Calculated properties

the reaction SiH3CH3* → CH3* + SiH3* on Co/Si-terminated CoSi(100) / r2SCAN+rVV10//rev-vdW-DF2 (remark: not checked against measurements; the slab's lower magnetic state isn't used) / reaction energy (each species adsorbed separately): -0.16 eV
SiH(a) → H(a) + Si(a) dissociation step on the Cu(111) facet / optB88-vdW//rev-vdW-DF2 (remark: not checked against measurements) / reaction energy (each species adsorbed separately): 0.23 eV
amorphous Si₄₆N₃₂C₂₆H₂₈ (SiCN:H, [H] = 21 at.%), reaction Si-C + NH3 → Si-NH2 + H-C of one molecule with one Si-C bond, one bond chosen as representative, 1.9 Å long, coordination 2 N + 2 C at the attacked Si and 2 H + 2 Si at the leaving C, angles to the bond at that C 107°, 110°, 112° / rev-vdW-DF2 on r2SCAN+rVV10 geometries (remark: the same calculation in r2SCAN+rVV10 missed its lab check on reaction energies; the glass is a bond-switching model; this glass's gap and easiest reactions may be those of defects) / reaction energy (from the free gas and the empty glass, negative if favourable): 0.76 eV
the reaction SiFI2* → SiI2* + F* on Si-terminated MnP-type RhSi(011) (axes b < a < c) / rev-vdW-DF2 (remark: not checked against measurements) / reaction energy (each species adsorbed separately): -0.51 eV
clean TiN(100) surface, reaction MoO2Cl2 → MoO2Cl* + Cl* at a full inhibitor layer of benzenethiol (bound by PhSH → C6H5S* + ½ H2; 2.8 per nm²), simulation cell cross-section 1.78 nm² / rev-vdW-DF2//r2SCAN+rVV10 (remark: not checked against measurements; the inhibitors move aside, over an unknown barrier) / reaction energy (from the separated reactants to the adsorbed products): -2.22 eV
amorphous Si₃N₄, surface groups: 4.3 NH₂/nm² + 4.3 NH/nm², reaction N-H* + Hf(NMe2)4 → N-Hf(NMe2)3* + HNMe2 (Hf(NMe2)4 = tetrakis(dimethylamido)hafnium) at a full inhibitor layer of HCOOH (bound by HCOOH + NH2* → CHO2* + NH3; 4.3 per nm²), simulation cell cross-section 1.16 nm² / optB88-vdW//r2SCAN+rVV10 (remark: not checked against measurements; its edge-sharing tetrahedra may be unusually reactive; one patch of a glass that a learned potential made; the separated products may be too high; the slab has a lower form) / reaction energy (from the separated reactants to the separated products): -1.07 eV
transfer of one H atom from adsorbed cyclo[CH₂CH₂CH₂CHCH] to the surface, giving cyclo[CH₂CH₂CHCHCH]*, on the silicon-terminated (111) facet of CoSi₂ / rev-vdW-DF2 (remark: not checked against measurements) / reaction energy (each species adsorbed separately): 0.04 eV
reaction Rh(C2H4)2(Cp)* → Rh(cyclo[CCHCHCHCH])(C2H4)2* + H* on Rh(211) / rev-vdW-DF2 (remark: this method puts whole depositions too far uphill) / reaction energy (each species adsorbed separately): -1.42 eV